{"formula": "Y₂SnC", "sg": "P6₃/mmc", "xc": "DFT (PBEsol)", "theoretical band gap [eV]": 0.00}
{"formula": "CoNi5Cu10", "sg": "Cmmm", "xc": "DFT (PBEsol)", "volume [Å³/atom]": 10.9}
{"formula": "antiperovskite Ti₃InN", "case": "Zr at the Ti position, 4.17% Zr", "xc": "HSE06 hybrid DFT", "theoretical gap between filled and empty levels [eV]": 0.000}
{"formula": "Tl₂Cu₂HfS₄", "sg": "C2/m", "xc": "PET-MAD-S 1.6 (machine-learned potential)", "remark": "without LO-TO splitting", "highest zone-center phonon frequency [cm-1]": 321}
{"formula": "scheelite-type calcium molybdenum oxide", "case": "(001) surface, 5.7 Å film", "xc": "r2SCAN meta-GGA", "electron affinity [eV]": 3.63}
{"formula": "WNi₂", "sg": "P6/mmm", "case": "(101̄0) surface, 14.0 Å film", "xc": "r2SCAN meta-GGA", "work function [eV]": 4.85}
{"formula": "ScZrIn", "sg": "P6₃/mmc", "case": "Sn at the In position, 1 in 12", "xc": "r2SCAN meta-GGA", "lattice constant a [Å]": 5.035, "lattice constant c [Å]": 6.147, "change in volume per atom [%]": -0.249}
{"formula": "ordered Si₁.₅Ge₀.₅C", "sg": "Cmc2₁", "xc": "HSEsol", "theoretical band gap [eV]": 1.81}
{"formula": "titanium orthosilicate (TiSiO₄)", "sg": "I4₁/a", "xc": "HSEsol", "theoretical band gap [eV]": 4.07}
{"formula": "CaCuSb", "sg": "P6₃/mmc", "case": "(112̄0) surface, 6.6 Å film", "xc": "DFT (PBEsol)", "electron affinity [eV]": 3.81}
{"formula": "CuAg₃Au₄O₈", "sg": "Pm", "xc": "DFT-LDA", "remark": "doubtful: it includes the strain energy of another functional's geometry", "energy of mixing from AgAuO2 and CuAuO2 in the P21/m structure [meV/atom]": 18.66}
{"formula": "Sr₂Rh₅Sb₄", "sg": "Fmmm", "xc": "DFT (PBEsol)", "density of states within about 0.4 eV of the Fermi level [states/eV per atom]": 0.544}
{"formula": "In₃Al₄N₇", "sg": "Imm2", "case": "C at the N position (next to 3 Al and 1 In), 1 in 14", "xc": "HSE06 hybrid DFT", "remark": "doubtful: the run may have ended in a false, metastable or unconverged electronic or spin state", "theoretical widest gap near the Fermi level [eV]": 1.027, "theoretical gap between filled and empty levels [eV]": 0.000, "largest spin moment on one atom [μB]": 0.292}
{"formula": "IrRh₈", "sg": "I4/mmm", "xc": "DFT-LDA", "density of states within about 0.2 eV of the Fermi level [states/eV per atom]": 1.230}
{"formula": "WCo₃", "case": "(100) film, about 8 Å thick ({0001} on the underlying hexagonal axes)", "xc": "DFT-LDA", "work function [eV]": 5.13}
{"formula": "TiNb₂Mo₃", "sg": "Cmm2", "xc": "HSE06 hybrid DFT", "remark": "doubtful: it includes the strain energy of another functional's geometry", "formation energy [eV/atom]": -0.01}
{"formula": "Hg₂SnSiP₄", "sg": "Ama2", "xc": "mBJ", "theoretical band gap [eV]": 0.00}
{"formula": "ordered Zr₀.₇₅Ti₀.₂₅As", "sg": "P3m1", "case": "neutral vacant As site (site 1 of 4), 32-atom cell", "xc": "DFT (PBEsol)", "density of states within about 0.4 eV of the Fermi level [states/eV per atom]": 0.460}
{"formula": "RaAg2SiSe4", "sg": "I222", "case": "(001) surface, 8.4 Å film", "xc": "r2SCAN meta-GGA", "surface energy [J/m2]": 0.30}
{"formula": "MgY₄Rh₅", "sg": "P4/mmm", "case": "Hf at the Y position (14-fold site), 1 in 16", "xc": "vdW-DF2", "remark": "doubtful: it includes the strain energy of another functional's geometry", "substitution energy [eV]": 0.06}
{"formula": "ordered Hf₂Ge₀.₅Si₀.₅", "sg": "P4/mcc", "case": "(101) surface, 6.1 Å film", "xc": "r2SCAN meta-GGA", "mean distance to the nearest neighbour [Å]": 2.720, "distance between the film's outermost nuclei [Å]": 4.557, "shortest distance between two atoms [Å]": 2.653}
{"formula": "Pd2AgZn", "sg": "P4/mmm", "case": "neutral Ag-on-Pd antisite, 32-atom cell", "xc": "r²SCAN+D3(BJ)", "density of states within about 0.4 eV of the Fermi level [states/eV per atom]": 0.233}
{"formula": "BaMg2AgGe", "sg": "I4mm", "case": "neutral Ge vacancy, 25-atom cell", "xc": "TPSS", "density of states within about 0.4 eV of the Fermi level [states/eV per atom]": 0.489}
{"formula": "In₂Al₅P₂As₅", "sg": "R3m", "xc": "HSE06 hybrid DFT", "theoretical widest gap near the Fermi level [eV]": 1.505, "theoretical gap between filled and empty levels [eV]": 1.505}
{"formula": "WMo4Rh5", "sg": "P4/mmm", "xc": "PET-OMAD-S (machine-learned potential)", "formation energy [eV/atom]": -0.18}
{"formula": "InAl3P2Sb2", "sg": "R3m", "case": "(11-20) surface, 4.2 Å film", "xc": "vdW-DF2", "electron affinity [eV]": 3.90}
{"formula": "B4NP2As", "sg": "Cm", "case": "(010) surface, 7.6 Å film", "xc": "DFT-LDA", "ionization energy [eV]": 5.64}
{"formula": "HgZn2Te3", "sg": "I-4m2", "case": "(100) surface, 8.8 Å film", "xc": "r2SCAN meta-GGA", "ionization energy [eV]": 5.25}
{"formula": "V₄ZnC₂S", "sg": "P6̄m2", "case": "(112̄0) surface, 4.5 Å film", "xc": "HSE06 hybrid DFT", "density of states within about 0.2 eV of the Fermi level [states/eV per atom]": 0.370}
{"formula": "La2Zn3Ge", "sg": "Pmm2", "case": "Hg substituting for Zn (next to 2 Ge and 1 Zn), 1 in 12", "xc": "r²SCAN+D3(BJ)-ATM+SOC", "remark": "doubtful: it includes the strain energy of another functional's geometry", "substitution energy [eV]": -0.19}
{"formula": "Ti₂Ir₂Au", "sg": "P4/mbm", "xc": "r2SCAN meta-GGA", "lattice constant a [Å]": 7.360, "lattice constant c [Å]": 2.934}
{"formula": "ordered Ga₀.₅Al₀.₅As", "sg": "Pm", "case": "neutral vacant Ga site (site 3 of 3), 48-atom cell, from the pure elements", "xc": "DFT (PBEsol)", "formation energy [eV]": 3.58}